DFT results

Pt3TeS4Se (R3), sheet, 1 layer
functional: HSE06+D3
remark: doubtful
ionization potential: 5.95 eV

YZnGa3, film, in (100) orientation,, approx. thickness 8 Å, Sn instead of the outermost Ga
functional: GGA-PBEsol
remark: doubtful
density of states within about 0.2 eV of the Fermi level: 0.428 states/eV per atom

Ti2Ag5 (I4/mmm)
functional: r²SCAN
lattice constant a: 2.922 Å
lattice constant c: 28.19 Å
density: 8.765 g/cm³
mean distance to the nearest neighbour: 2.862 Å
shortest distance between two atoms: 2.791 Å

tetragonal La2Rh3ZnSi4 (#115)
functional: HSE
density of states within about 0.4 eV of the Fermi level: 0.494 states/eV per atom